Relaxed structures from a DFT study of As on B's site in Al7BN8 (Cm)

They can include metastable forms and reference structures, such as a clean host or a free molecule. Learned potentials proposed many of the starting structures, and made any amorphous part.

A periodic cell (Al42AsB5N48, charge -3, atomic moments summing to 0.6 μB), relaxed in r2SCAN with forces of up to 0.21 eV/Å left:
96
Lattice="9.7657 0 0.0055 4.8829 -9.1373 0.0027 -0.0177 0 -10.5579" pbc="T T T"
Al 4.999 -6.058 -10.536
Al 9.723 -6.105 -10.539
N 12.892 -6.075 -10.519
N 8.021 -3.06 -10.532
Al 4.787 -3.004 -10.477
N 5.477 -7.623 -9.651
Al 7.378 -7.619 -9.701
N 10.43 -7.609 -9.69
Al 12.27 -7.589 -9.674
N 5.605 -1.497 -9.711
Al 7.428 -1.536 -9.691
N 10.339 -1.525 -9.663
Al 2.498 -4.566 -9.601
N 10.364 -4.612 -9.62
N 5.479 -4.528 -9.621
Al 7.361 -4.535 -9.61
Al 2.499 -1.52 -9.632
N 3.507 -2.413 -8.345
N 8.153 -7.083 -8.154
Al 9.871 -7.571 -7.903
Al 4.843 -7.532 -7.893
Al 4.846 -4.477 -7.868
Al 5.087 -1.629 -7.928
Al 9.744 -1.566 -7.892
N 12.711 -7.524 -7.806
Al 9.811 -4.599 -7.85
N 7.918 -4.318 -7.761
N 7.847 -1.639 -7.809
N 2.971 -4.88 -7.739
As 2.279 -0.247 -7.291
N 5.244 -9.104 -7.027
N 10.601 -6.101 -6.978
B 12.192 -6.131 -6.998
N 5.511 -6.048 -7.022
Al 7.361 -5.966 -7.01
Al 2.513 -3.151 -7.027
N 5.785 -3.075 -6.958
B 7.352 -3.051 -6.993
N 10.422 -3.053 -7.017
N 5.413 -0.027 -6.972
Al 7.331 -0.013 -6.961
N 12.778 -6.119 -5.372
N 7.916 -3.038 -5.37
Al 4.892 -6.087 -5.291
N 7.997 -6.089 -5.259
Al 9.885 -6.097 -5.259
N 3.141 -3.059 -5.272
Al 5.025 -3.052 -5.254
Al 9.79 -3.042 -5.287
Al 4.93 -9.128 -5.222
N 7.943 -0.004 -5.212
Al 4.892 -0.006 -5.134
N 5.495 -7.586 -4.357
Al 2.508 -4.571 -4.382
Al 7.387 -4.575 -4.363
N 10.389 -4.544 -4.367
N 10.38 -1.539 -4.365
N 8.161 -9.123 -4.315
N 10.443 -7.577 -4.34
Al 12.275 -7.625 -4.329
N 5.508 -4.599 -4.349
Al 2.504 -1.598 -4.283
N 5.564 -1.566 -4.333
Al 7.399 -1.521 -4.332
Al 7.379 -7.522 -4.232
Al 4.974 -7.607 -2.564
Al 9.789 -7.599 -2.603
Al 9.825 -4.587 -2.586
N 3.038 -4.52 -2.565
Al 4.941 -4.545 -2.566
Al 4.905 -1.549 -2.593
Al 9.858 -1.526 -2.572
N 12.826 -7.75 -2.496
N 7.917 -4.626 -2.543
N 3.001 -1.826 -2.459
N 7.945 -1.391 -2.498
N 7.89 -7.313 -2.419
Al 2.571 -0.014 -1.852
N 5.592 -9.136 -1.753
N 10.592 -9.133 -1.772
N 10.554 -3.076 -1.754
B 12.245 -9.132 -1.731
N 5.684 -6.06 -1.729
N 10.421 -6.094 -1.71
Al 12.263 -6.102 -1.688
B 7.352 -6.044 -1.68
B 2.457 -3.089 -1.711
N 5.521 -3.04 -1.675
Al 7.364 -3.03 -1.683
N 12.812 -9.124 -0.153
N 7.843 -6.025 -0.171
N 2.919 -3.107 -0.227
N 3.159 -0.011 -0.052
Al 9.919 -9.133 -0.014
Al 9.912 -3.081 0.006
Al 0.055 0.001 -0.027

A periodic cell (Al42AsB5N48, charge -1, atomic moments summing to 0.6 μB), relaxed in r2SCAN with forces of up to 0.15 eV/Å left:
96
Lattice="9.7657 0 0.0055 4.8829 -9.1373 0.0027 -0.0177 0 -10.5579" pbc="T T T"
Al 4.889 -9.136 -10.55
Al 4.997 -6.068 -10.534
Al 9.743 -6.089 -10.545
N 12.895 -6.088 -10.521
Al 9.885 -3.065 -10.531
Al 4.856 -3.04 -10.543
N 8.017 -3.047 -10.525
N 3.131 -0.001 -10.541
Al 5.009 0.001 -10.542
Al 7.364 -7.587 -9.712
N 10.41 -7.593 -9.67
Al 12.261 -7.59 -9.664
Al 2.489 -1.558 -9.707
N 5.541 -1.538 -9.678
Al 7.387 -1.544 -9.667
N 5.472 -7.62 -9.632
Al 2.487 -4.606 -9.62
N 10.366 -4.601 -9.608
N 5.48 -4.532 -9.61
Al 7.366 -4.524 -9.619
N 10.36 -1.511 -9.629
N 8.082 -7.228 -8.05
N 3.244 -1.982 -8.09
Al 4.846 -7.556 -7.873
Al 9.902 -7.549 -7.886
Al 5.029 -1.6 -7.895
Al 9.741 -1.57 -7.868
N 12.722 -7.505 -7.795
N 3.019 -4.816 -7.769
Al 4.922 -4.567 -7.838
Al 9.816 -4.561 -7.835
N 7.911 -4.338 -7.767
N 7.849 -1.638 -7.797
As 7.339 -9.132 -7.34
N 5.38 -9.124 -7.017
N 5.531 -6.092 -6.989
N 10.605 -6.069 -6.976
B 12.21 -6.104 -6.987
Al 7.373 -5.956 -6.971
Al 2.498 -3.186 -6.98
N 5.736 -3.075 -6.978
B 7.336 -3.043 -6.988
N 10.421 -3.038 -6.984
N 5.44 -0.004 -6.983
Al 7.336 -0.005 -6.955
N 12.765 -6.103 -5.377
N 7.888 -3.037 -5.378
Al 4.886 -6.093 -5.264
Al 9.773 -3.041 -5.26
Al 4.966 -9.134 -5.204
N 8.004 -6.085 -5.238
Al 9.888 -6.094 -5.239
N 3.126 -3.054 -5.244
Al 5.01 -3.043 -5.243
Al 4.886 -0.002 -5.172
N 7.971 -0.001 -5.221
N 8.003 -9.136 -4.768
Al 2.502 -4.56 -4.358
Al 7.384 -4.578 -4.352
N 5.485 -7.581 -4.331
N 10.42 -7.601 -4.327
Al 12.272 -7.633 -4.334
N 5.504 -4.594 -4.349
N 10.387 -4.542 -4.348
Al 2.495 -1.596 -4.255
N 10.37 -1.551 -4.331
N 5.54 -1.536 -4.328
Al 7.391 -1.506 -4.335
Al 7.376 -7.541 -4.247
Al 4.96 -7.616 -2.551
Al 9.835 -7.587 -2.568
Al 4.958 -4.559 -2.572
Al 9.84 -4.574 -2.571
Al 4.952 -1.549 -2.569
Al 9.844 -1.518 -2.551
N 12.815 -7.747 -2.491
N 7.929 -4.662 -2.527
N 3.048 -4.479 -2.534
N 7.934 -1.39 -2.493
N 7.92 -7.404 -2.433
N 3.037 -1.733 -2.442
N 5.567 -9.136 -1.711
N 10.589 -9.135 -1.74
N 5.704 -6.076 -1.723
B 7.363 -6.067 -1.69
N 10.435 -6.079 -1.7
Al 12.273 -6.095 -1.688
B 2.48 -3.071 -1.698
N 5.552 -3.055 -1.7
N 10.586 -3.058 -1.723
Al 7.39 -3.042 -1.689
Al 2.529 -0.002 -1.73
B 7.352 0 -1.719
N 7.86 -6.036 -0.156
N 2.975 -3.103 -0.173
N 12.781 -9.135 -0.124
